Calculated properties

With DFT-PBEsol, we obtain for ZrNbF6 [I4/mmm, #139] (on the lattice of ZrVF6) (remark: doubtful) a density of states within about 0.4 eV of the Fermi level of 0.733 states/eV per atom.
Calculations on PdNi6CuIn4 [Pmm2, #25] with PW91 yield a density of states within about 0.4 eV of the Fermi level of 0.724 states/eV per atom.
Calculations on LaYN2 [P4/mmm, #123] with DFT-PBE yield a density of 6.317 g/cm³ and a mean distance to the nearest neighbour of 2.561 Å.
Calculations on Gd2Zr2O7 [Fd-3m, #227] with PBE+U yield a formation energy of -3.90 eV/atom.
Calculations on an atomically thin sheet of Sb2SeTe2 (+1.5% biaxial strain in its plane) with PET-OMat-S (machine-learned potential) yield an energy relative to the unstrained cell of 3.065 meV/atom and a mean in-plane stress, positive in tension of 1.008 N/m.
With SevenNet-l3i5 (machine-learned potential), we obtain for InGaAl2Sb4 [R3m, #160] an elastic constant C44 of 13.70 GPa.
Calculations on CoAl3 [Pm-3m, #221] (+1.2% uniaxial strain along [111]) with DFT-PBEsol yield a lattice constant a of 3.770 Å, a density of 4.337 g/cm³, a mean distance to the nearest neighbour of 2.652 Å, a shortest distance from Co to its first shell of neighbours of 2.652 Å, a longest distance from Co to its first shell of neighbours of 2.679 Å and a mean transverse strain of -0.333 %.
With DFT-r2SCAN, we obtain for HfTa2W2C5 [Imm2, #44] (+1.2% uniaxial strain along [010]) a volume of 11.1 Å³/atom.
With DFT-PBE, we obtain for a sheet of InTe a mean in-plane Young's modulus of the sheet of 38.35 N/m.
With LAK, we obtain for ScAl2BN4 [Pm, #6] a calculated smallest direct gap of 3.956 eV.
With DFT-PBEsol, we obtain for Ge5Si3 [Cm, #8] (+4.5% uniaxial strain along [100], other dimensions held) a mean distance to the nearest neighbour of 2.431 Å, a shortest distance from Si to its first shell of neighbours of 2.401 Å and a longest distance from Si to its first shell of neighbours of 2.486 Å.
Calculations on CaSrO4 [I422, #97] (+1.5% uniaxial strain along [001]) with HSE06@PBE yield a calculated band gap of 4.76 eV.
Calculations on SrAuMnAs2 [I-4m2] (+5.4% shear strain between [001] and [100]) with DFT-PBEsol yield a magnetic moment of 0.80 μB/atom.
With GFN1-xTB (tight binding), we obtain for GeSn7 [P-43m] (-1.6% uniaxial strain along [110]) a volume of 32.5 Å³/atom.
With rev-vdW-DF2, we obtain for GeF2 [P212121, #19] (-0.5% biaxial strain in the (100) plane) a hole mass (harmonic mean over directions) of 2.422 m_e, an energy relative to the unstrained cell of 0.158 meV/atom and a mean in-plane stress, positive in tension of -0.145 GPa.
With HSE06@PBE, we obtain for Cd2SnZnO4 [Pmm2, #25] (-0.5% uniaxial strain along [001]) a calculated smallest direct gap of 2.376 eV.